Within SevenNet-0 (machine-learned potential), a Bi substitutional on Sb in Ti6CSb in R-3, #148 (1 of 4 replaced) is found to have a substitutional energy of 1.00 eV.
Within DFT (LDA), a (110)-oriented manganese gallate surface in C2/m, #12 (8.6 Å thick film) (remark: not the ground state) is found to have an electron affinity of 4.47 eV.
A neutral Nb-on-Zr antisite in Hf2ZrNbN4 in P4/mmm (32-atom cell, from the pure elements) was studied in PET-OMat-S (machine-learned potential), where its E_f equals 1.62 eV.
The (010) surface of CsRbIn2O2 in Cm (7.1 Å film) was studied in optB86b-vdW (remark: doubtful: the cells may differ in a second way, such as a distortion that only some of them made, so their differences needn't come from the stated change), where its computed smallest valence-to-conduction band gap at the same k-point equals 1.035 eV.
Within HISS, Ta4AlC3 MAX phase is found to have a DOS within ~0.4 eV of EF of 0.266 states/eV per atom.
Within DFT-r2SCAN, a (10-11)-oriented Ru2Co5 surface in R-3m, #166 (11.0 Å thick film) is found to have a DOS within ~0.2 eV of EF of 0.933 states/eV per atom, a spin polarization near EF of -38.61 % and a max. atomic spin moment ms of 2.124 μB.
Fe3Sn7 in Im-3m, #229 was studied in DFT-HSE06, where its computed E_gap (HOMO-LUMO) equals 0.112 eV.
A Bi substitutional on Se (3-fold site) in TiSe5 in Cmcm, #63 (dopant: Bi, 5%) was studied in r2SCAN+D3(BJ), where its lattice constant a equals 3.538 Å, its b equals 13.55 Å, its unit cell dimension c equals 12.20 Å, its average bond length at the dopant site (3 nearest neighbors) equals 2.853 Å and its relative change in mean atomic volume equals 0.820 %.
Within DFT-HSE06, a Bi substitutional on Ge (site 3 of 3) in SnGe3SeTe3 in Cm, #8 (1 of 18 replaced) is found to have a computed maximum gap around the Fermi energy of 0.381 eV and a computed E_gap (HOMO-LUMO) of 0.000 eV.
Within DFT (LDA), a Cd substitutional on Mg in Ca2MgCu2 in P-3m1, #164 (1 of 6 replaced) (remark: doubtful) is found to have a DOS within ~0.4 eV of EF of 0.685 states/eV per atom.
a (10-10)-oriented ScPd6Sn2 surface in P-62m, #189 (19.4 Å thick film) was studied in r2SCAN+SOC, where its computed electronic band gap equals 0.00 eV.
Within HSEsol, a (100)-oriented Hf2N2O surface in C2/m, #12 (17.7 Å thick film) is found to have a computed smallest valence-to-conduction band gap at the same k-point of 3.167 eV.